When Sc2ZrCu2Si3 [Cmcm] is calculated with PBE, the net moment is 0.00 μB per atom.

We ran PBE on BCMoNb [Cmcm, #63] and found that its volume is 10.9 Å³ per atom.

When W2I3Cl3 [P-62m] is calculated with r2SCAN+U+rVV10, the volume is 33.8 Å³ per atom.

We ran r2SCAN on Lu2GeMoO8 [I-4] and found that its density is 7.81 g/cm³, its energy above competing phases is -21 meV/atom and its cohesive energy is 6.28 eV/atom.

When Nb2Br5Cl3 [Cc] is calculated with r2SCAN+D4, the energy of formation is -1.23 eV per atom.

We ran r2SCAN+rVV10 on CsAg3Te2 [P-1] (no spin) and found that its bulk modulus is 30 GPa.

When NpF4 [I422] is calculated with r2SCAN, the volume is 13.8 Å³ per atom.

When VMoP2 [Imm2] is calculated with r2SCAN, the energy of formation is -0.79 eV per atom.

We ran HSE06+D3 on CsF5OW [I4mm, #107] and found that its volume is 28.5 Å³ per atom.

We ran r2SCAN on CdMoO7S [P21, #4] and found that its bulk modulus is 18 GPa.

When Au2EuLi2 [P-3m1, #164] is calculated with PBE, the largest atomic moment is 6.73 μB, the magnetisation is 0.00 T, the size of the spin polarisation at Fermi level is 0.0 % and the lead of parallel spins over the best other order is -4 meV per magnetic atom.

We ran r2SCAN on Ta2Co3OsBe2 [Pn-3m] and found that its largest atomic moment is 1.14 μB, its magnetisation is 0.00 T, its size of the spin polarisation at Fermi level is 0.0 % and its lead of parallel spins over the best other order is -32 meV per magnetic atom.